Relaxed structures from a DFT study of the asymmetric 43.1° grain boundary (3 -15 5)/(13 -9 3) (Σ37) in fcc Cu

They can include metastable forms and reference structures, such as a clean host or a free molecule. Learned potentials proposed many of the starting structures, and made any amorphous part.

A form of the boundary (Cu270), relaxed in r2SCAN:
270
Lattice="10.4247 0 -0.0025 4.9058 9.8688 0.0086 -1.8763 -3.0286 30.608" pbc="T T T"
Cu 2.618 2.747 0.099
Cu 10.266 7.694 0.132
Cu 10.584 3.306 0.286
Cu 7.819 8.276 0.363
Cu 8.124 3.881 0.523
Cu 5.371 8.843 0.585
Cu 5.67 4.47 0.771
Cu 13.325 9.399 0.785
Cu 5.969 0.1 1.004
Cu 3.222 5.041 0.999
Cu 3.529 0.68 1.237
Cu 11.199 5.612 1.21
Cu 1.075 1.247 1.424
Cu 8.739 6.186 1.457
Cu 9.043 1.8 1.629
Cu 6.296 6.773 1.706
Cu 6.583 2.374 1.862
Cu 3.819 7.344 1.908
Cu 4.15 2.956 2.109
Cu 11.79 7.898 2.135
Cu 12.117 3.534 2.302
Cu 9.33 8.47 2.373
Cu 9.692 4.076 2.471
Cu 6.903 9.055 2.618
Cu 7.209 4.664 2.733
Cu 9.966 -0.245 2.789
Cu 7.489 0.301 3.008
Cu 4.751 5.268 2.995
Cu 12.737 5.817 3.212
Cu 5.058 0.875 3.262
Cu 2.56 1.477 3.441
Cu 10.267 6.375 3.43
Cu 10.59 2.016 3.64
Cu 7.859 6.94 3.739
Cu 8.121 2.571 3.815
Cu 5.339 7.586 3.891
Cu 5.698 3.161 4.107
Cu 13.322 8.102 4.15
Cu 3.215 3.78 4.284
Cu 10.833 8.671 4.355
Cu 11.215 4.235 4.568
Cu 8.827 4.77 4.615
Cu 8.399 9.239 4.645
Cu 1.075 0.077 4.896
Cu 6.275 5.419 4.932
Cu 9.042 0.461 4.977
Cu 6.725 1.226 5.303
Cu 4.007 1.746 5.328
Cu 3.924 6.134 5.315
Cu 11.777 6.558 5.325
Cu 9.603 2.693 5.757
Cu 6.771 7.787 5.803
Cu 1.666 2.287 6.124
Cu 7.32 3.469 6.232
Cu 4.461 8.424 6.211
Cu 4.708 3.904 6.273
Cu 5.103 -0.023 6.412
Cu 2.4 4.662 6.406
Cu 9.782 7.481 6.434
Cu 12.228 8.795 6.361
Cu 8.062 5.865 6.474
Cu 10.239 4.847 6.908
Cu 2.488 0.031 7.001
Cu 8.47 0.91 7.305
Cu 5.691 5.909 7.325
Cu 4.101 1.813 7.704
Cu 11.839 6.605 7.709
Cu 10.297 2.48 7.958
Cu 7.497 7.547 8.036
Cu 5.946 3.358 8.211
Cu 13.633 8.252 8.204
Cu 0.21 0.022 8.299
Cu 4.397 -0.773 8.47
Cu 12.054 4.103 8.483
Cu 6.283 0.887 8.57
Cu 7.779 4.958 8.593
Cu 3.541 5.779 8.591
Cu 1.986 1.712 8.923
Cu 9.638 6.621 8.873
Cu 8.105 2.573 9.142
Cu 5.328 7.536 9.18
Cu 11.461 8.37 9.392
Cu 3.796 3.456 9.464
Cu 2.237 -0.614 9.678
Cu 9.911 4.258 9.65
Cu 8.421 0.196 9.791
Cu 5.628 5.15 9.856
Cu 4.13 1.036 10.097
Cu 11.781 5.944 10.094
Cu 10.269 1.814 10.295
Cu 7.488 6.78 10.346
Cu 5.97 2.671 10.533
Cu 13.613 7.595 10.531
Cu 1.655 3.496 10.812
Cu 9.321 8.43 10.785
Cu 0.111 -0.57 10.936
Cu 7.783 4.346 10.988
Cu 6.274 0.263 11.138
Cu 3.496 5.21 11.184
Cu 1.978 1.108 11.437
Cu 9.633 6.026 11.406
Cu 8.117 1.929 11.617
Cu 5.335 6.887 11.645
Cu 3.82 2.782 11.88
Cu 11.471 7.713 11.852
Cu 9.936 3.606 12.092
Cu 7.171 8.558 12.098
Cu 8.409 -0.478 12.274
Cu 5.644 4.462 12.3
Cu 4.13 0.357 12.523
Cu 11.778 5.296 12.531
Cu 10.255 1.193 12.745
Cu 7.485 6.13 12.763
Cu 5.97 2.031 12.96
Cu 13.615 6.975 12.972
Cu 1.665 2.872 13.22
Cu 9.325 7.802 13.203
Cu 0.125 -1.217 13.412
Cu 7.793 3.706 13.419
Cu 6.27 -0.385 13.617
Cu 3.501 4.555 13.636
Cu 1.978 0.451 13.869
Cu 9.631 5.384 13.86
Cu 8.111 1.287 14.072
Cu 5.338 6.229 14.086
Cu 3.82 2.129 14.306
Cu 11.471 7.068 14.3
Cu 9.942 2.966 14.535
Cu 7.179 7.903 14.539
Cu 8.41 -1.125 14.745
Cu 5.65 3.811 14.749
Cu 4.123 -0.288 14.968
Cu 11.778 4.65 14.969
Cu 10.255 0.547 15.194
Cu 7.483 5.484 15.205
Cu 5.964 1.386 15.406
Cu 3.192 6.324 15.416
Cu 1.669 2.22 15.641
Cu 9.323 7.159 15.642
Cu 7.797 3.06 15.862
Cu 5.037 7.996 15.866
Cu 6.268 -1.033 16.072
Cu 3.505 3.905 16.076
Cu 1.976 -0.197 16.311
Cu 9.627 4.741 16.305
Cu 8.109 0.641 16.525
Cu 5.336 5.584 16.539
Cu 11.469 6.42 16.741
Cu 3.816 1.487 16.75
Cu 9.946 2.315 16.975
Cu 7.177 7.256 16.994
Cu 5.654 3.164 17.191
Cu 13.322 8.088 17.198
Cu 4.122 -0.931 17.407
Cu 11.782 3.999 17.39
Cu -0.169 -0.104 17.638
Cu 7.477 4.84 17.65
Cu 5.962 0.74 17.848
Cu 3.192 5.678 17.866
Cu 1.669 1.574 18.08
Cu 9.317 6.514 18.088
Cu 7.803 2.409 18.31
Cu 5.038 7.349 18.336
Cu 6.276 -1.687 18.512
Cu 3.511 3.265 18.519
Cu 9.627 4.088 18.73
Cu 1.976 -0.842 18.758
Cu 8.111 -0.016 18.966
Cu 5.33 4.941 18.994
Cu 3.814 0.844 19.205
Cu 11.469 5.763 19.173
Cu 9.951 1.661 19.427
Cu 7.173 6.607 19.472
Cu 5.664 2.524 19.623
Cu 13.336 7.44 19.675
Cu 4.126 -1.56 19.826
Cu 11.792 3.375 19.798
Cu -0.166 -0.725 20.08
Cu 7.476 4.2 20.077
Cu 5.958 0.09 20.265
Cu 3.178 5.057 20.316
Cu 1.666 0.926 20.517
Cu 9.317 5.834 20.514
Cu 7.819 1.72 20.755
Cu 5.025 6.675 20.82
Cu 11.21 7.485 20.933
Cu 3.536 2.613 20.96
Cu 9.651 3.414 21.147
Cu 1.986 -1.5 21.218
Cu 8.119 -0.666 21.431
Cu 5.342 4.298 21.469
Cu 3.809 0.249 21.738
Cu 11.461 5.159 21.687
Cu 9.906 1.092 22.02
Cu 5.668 1.913 22.017
Cu 7.164 5.984 22.04
Cu 1.393 2.768 22.128
Cu 9.05 7.644 22.141
Cu 13.237 6.849 22.312
Cu -0.187 -1.382 22.407
Cu 7.501 3.513 22.399
Cu 5.95 -0.676 22.575
Cu 3.15 4.391 22.653
Cu 1.607 0.265 22.901
Cu 9.346 5.058 22.907
Cu 7.756 0.961 23.286
Cu 4.977 5.96 23.306
Cu 10.959 6.839 23.61
Cu 3.208 2.023 23.702
Cu 5.385 1.005 24.137
Cu 1.219 -1.925 24.25
Cu 3.665 -0.611 24.177
Cu 11.047 2.209 24.205
Cu 8.344 6.893 24.199
Cu 8.739 2.967 24.338
Cu 8.986 -1.553 24.399
Cu 6.127 3.402 24.379
Cu 11.781 4.584 24.486
Cu 6.676 -0.916 24.808
Cu 3.844 4.177 24.853
Cu 1.67 0.313 25.285
Cu 9.523 0.737 25.296
Cu 9.44 5.124 25.282
Cu 6.722 5.645 25.308
Cu 4.405 6.409 25.634
Cu 7.172 1.451 25.678
Cu 12.372 6.793 25.715
Cu 5.048 -2.369 25.966
Cu 4.62 2.101 25.996
Cu 2.232 2.636 26.043
Cu 2.614 -1.8 26.255
Cu 10.232 3.091 26.326
Cu 0.125 -1.232 26.461
Cu 7.749 3.71 26.504
Cu 8.108 -0.716 26.72
Cu 5.326 4.3 26.795
Cu 5.588 -0.069 26.872
Cu 2.857 4.854 26.971
Cu 3.18 0.496 27.18
Cu 10.886 5.393 27.17
Cu 8.389 5.996 27.349
Cu 0.71 1.054 27.399
Cu 8.696 1.603 27.616
Cu 5.958 6.569 27.602
Cu 3.481 7.115 27.822
Cu 6.238 2.207 27.878
Cu 6.543 -2.185 27.993
Cu 3.754 2.794 28.139
Cu 4.116 -1.6 28.237
Cu 1.33 3.336 28.308
Cu 1.657 -1.028 28.476
Cu 9.297 3.915 28.502
Cu 9.628 -0.473 28.702
Cu 6.864 4.497 28.748
Cu 7.151 0.097 28.904
Cu 4.403 5.071 28.981
Cu 4.708 0.684 29.154
Cu 12.372 5.624 29.186
Cu 2.248 1.258 29.4
Cu 9.917 6.191 29.374
Cu 10.224 1.829 29.612
Cu 7.478 6.77 29.606
Cu 0.122 -2.529 29.825
Cu 7.777 2.401 29.839
Cu 8.076 -1.973 30.026
Cu 5.323 2.99 30.087
Cu 5.628 -1.406 30.247
Cu 2.862 3.565 30.325
Cu 3.181 -0.824 30.479
Cu 10.829 4.124 30.512
